1. interstitial H in amorphous In-Ga-Sn-O with an In:Ga:Sn atomic ratio of 4:1:1: DD-PBE0 (remark: a learned potential made the glass; the activation energy is too high, to judge by measurements on In-Ga-Zn oxides) sample-to-sample σ of the long-range E_m referenced to the deepest site, q = +1 0.13 eV
2. H_i in a melt-quenched a-InGaZnO₄ model, dT/dt = -3 K/ps during the quench: DFT-r2SCAN (remark: a learned potential made the glass; the activation energy is too high, to judge by measurements) sample-to-sample σ of the long-range E_m referenced to the deepest site, q = +1 0.08 eV
3. interstitial H in amorphous Ga-Zn oxide (Ga:Zn = 1:5): DD-PBE0 (remark: a learned potential made the glass; the activation energy is too high, to judge by measurements) sample-to-sample σ of the long-range E_m referenced to the deepest site, q = +1 0.24 eV